Simulation summary

Calculations on 4H-SiC [P63mc] with GFN1-xTB (tight binding) yield a mean electron mass of 0.54 electron masses. In experiments on SiC (P63mc), the electron mass is 0.36 m_e (4H, conductivity). Calculations on Al4Sb3P [P-43m] with DFT-PBEsol yield a mean electron mass of 0.20 electron masses. With DFT (LDA), we obtain for a two-dimensional structure of Cu2 S2 Se2 W1 (in-plane strain: -0.8%, biaxial) a mean electron mass of 1.10 electron masses. Calculations on Ba1 Bi1 Na1 O6 Zr1 [F-43m] ((001) plane strained biaxially by +0.5%) with vdW-DF-C09 (remark: doubtful) yield a mean electron mass of 0.33 electron masses. With DFT-PBE, we obtain for Ge2 O6 S1 Se1 [Pm] a mean electron mass of 0.62 electron masses. With DFT-PBE, we obtain for Mg1 O1 ((001) plane strained biaxially by +1%) a mean electron mass of 0.33 electron masses. With DFT-PBEsol, we obtain for Al1 Ga1 O3 [Cm] ((100) plane strained biaxially by +3%) a mean electron mass of 0.30 electron masses. Calculations on Li2 O6 Sb1 Ta1 [R-3] with PBE+U yield a mean electron mass of 0.63 electron masses. Calculations on C2 K2 Pt1 [P-3m1] ((0001) plane strained biaxially by +1%) with GLLB-SC (remark: doubtful: the differences between the cells may be largely numerical noise or rounding) yield a mean electron mass of 0.35 electron masses. With PBE+SOC, we obtain for NaCl-type KBr a mean electron mass of 0.38 electron masses. As measured, it has an electron mass of 0.7 m_e (polaron mass, cyclotron resonance). With DFT-PBE, we obtain for Br1 Cs2 I5 Zr1 [I4mm] (remark: doubtful) a mean electron mass of 1.30 electron masses. With DFT-r2SCAN, we obtain for Lu1 O3 Sc1 [P3m1] a mean electron mass of 0.99 electron masses. With DFT-r2SCAN, we obtain for Ba2 O6 Ti1 Zr1 [P4/mmm] (uniaxial [100] strain of +2%, laterally clamped) a mean electron mass of 0.69 electron masses. With DFT-PBEsol, we obtain for a two-dimensional structure of Br2 Ti1 (remark: doubtful: the gap is so narrow that the bands may be inverted) a mean electron mass of 0.89 electron masses. Calculations on ZrOS [P3m1] with DFT-r2SCAN yield a mean electron mass of 1.22 electron masses. With DFT-PBEsol, we obtain for Al2 Ga2 N5 Sc1 [R3m] (P = 10 GPa) (remark: doubtful) a mean electron mass of 1.52 electron masses.